At the PBE0-D3(BJ) level, the gas-phase reaction In(acac) → In + acac (acac: acetylacetonato) shows an interatomic distance from indium to the oxygen atom of the leaving ligand in the reactant of 2.236 Å, a total Mayer-Wiberg bond order to the leaving ligand of 0.85, a Bader charge of the leaving ligand in the reactant of -0.76 e and a bond snapping energy (electronic, unrelaxed fragments) of 446 kJ/mol. At the r²SCAN level, Mn on Ge's site in diamond-cubic Ge in Fd-3m (net spin 4 μB at charge -1 and 5 μB at charge -2) shows a ΔQ (-1/-2) of 1.73 amu^½ Å and a ΔR$_{max}$ between charge states -1 and -2 of 0.06 Å.